Simulation summary

Calculations on Hf3Ge2 (100) (space group P4/mbm) (outermost layer Ge, subsurface Hf) with r2SCAN yield a work function of 4.09 eV. Calculations on cubic Laves phase EuPt2 (110) (outermost layer EuPt, subsurface Pt) with r2SCAN yield a work function of 2.97 eV. With r2SCAN, we obtain for Sc5Te3 (0001) (space group P63/mcm) (outermost layer 2 Sc, subsurface Sc3Te3) a work function of 2.93 eV. With r2SCAN, we obtain for Ti2AlN (0001) (space group R3m) (outermost layer Ti, subsurface N) a work function of 4.78 eV.